Calculated properties

Q: What does r2SCAN give for an O interstitial in Al2Cu (I4/mcm, #140) (energetically preferred site, O with 4 neighboring Al)?
A: The O vibrational energy ħω (lowest of three modes, frozen host lattice) is 48 meV, the O LVM energy (middle of 3 modes, fixed host) is 55 meV and the vibrational quantum hν of O in a rigid host (stiffest of three modes) is 55 meV.